When a v_Ga-S_N pair in wurtzite gallium nitride (charge -2, Cs symmetry, local vibrational mode: the 3rd highest of 4, in a phonon gap) is calculated with r²SCAN, the angle of the motion from the c axis (for the defect's S) is 90 degrees.